Calculated properties

C1 N2 Ru3 in Amm2, lattice parameters set to Ta3CN2 values by r²SCAN → average nearest-neighbour interatomic distance 1.956 Å, d_avg (Ru site to first-shell neighbours) 2.170 Å
O6 Pb2 Sn1 Ti1 in P4/mmm, lattice parameters set to Ca2TiSnO6 values by GGA-PBE → average nearest-neighbour interatomic distance 2.120 Å, average Pb-site bond length (12 nearest neighbors) 2.812 Å
chalcopyrite zinc silicon arsenide, -3% biaxial strain parallel to (001), zero out-of-plane strain by GGA-PBEsol → average nearest-neighbour interatomic distance 2.342 Å, shortest bond length from Zn to its first coordination sphere 2.382 Å, longest center-to-vertex distance in the Zn coordination polyhedron 2.382 Å
C6 Si5 Sn1 in P3m1, -4.5% biaxial strain parallel to (0001), zero out-of-plane strain by GGA-PBE → average nearest-neighbour interatomic distance 1.870 Å, shortest bond length from C to its first coordination sphere 1.819 Å, longest center-to-vertex distance in the C coordination polyhedron 2.020 Å
alpha-CdSO4 in Pmn21, +3% biaxial strain in the (001) plane, other dimensions held by GGA-PBE → average nearest-neighbour interatomic distance 1.637 Å, shortest bond length from O to its first coordination sphere 1.486 Å, longest center-to-vertex distance in the O coordination polyhedron 1.518 Å
chromium nitride in P-6m2, lattice parameters set to MoN values by GGA-PBEsol → average nearest-neighbour interatomic distance 2.168 Å, average Cr-site bond length (6 nearest neighbors) 2.168 Å
Ga3As2Sb in Imm2, +1.5% biaxial strain in the (001) plane, other dimensions held by GGA-PBEsol → average nearest-neighbour interatomic distance 2.503 Å, shortest bond length from Ga to its first coordination sphere 2.478 Å, longest center-to-vertex distance in the Ga coordination polyhedron 2.664 Å
fluorite-type CoSi2 in Fm-3m, +3% uniaxial strain along [110], other dimensions held by DFT-LDA → average nearest-neighbour interatomic distance 2.297 Å, shortest bond length from Co to its first coordination sphere 2.297 Å, longest center-to-vertex distance in the Co coordination polyhedron 2.317 Å